AlNi$_{6}$Te$_{2}$ (I4mm) by MS1 (remark: doubtful: the average over energy may be far from the value at the Fermi level itself, and can even change the other way) → average DOS within approximately ±0.2 eV of the Fermi level 0.608 states/eV per atom
LuPt5As (P4/mmm) by LDA → average DOS within approximately ±0.2 eV of the Fermi level 0.262 states/eV per atom
LaCoGe3 (I4mm), +2% biaxial strain in the (001) plane, other dimensions held by r2SCAN → average DOS within approximately ±0.2 eV of the Fermi level 0.383 states/eV per atom, strain energy E$_{s}$ 10.66 meV per atom, direction-averaged in-plane stress σ$_{ip}$ (positive for tension) 4.549 GPa
InMnRh2 (P4/mmm) by PBEsol → average DOS within approximately ±0.2 eV of the Fermi level 0.602 states/eV per atom, average v$_{F}$ 2.968 10⁵ m/s, DOS spin polarization near E$_{F}$ 46.57 %, largest local spin magnetic moment μ$_{spin}$ 3.654 μB, E$_{MCA}$ (positive: easy axis, negative: easy plane) 0.018 meV per atom, MAE per unit volume (positive for easy-axis anisotropy) 0.194 MJ/m³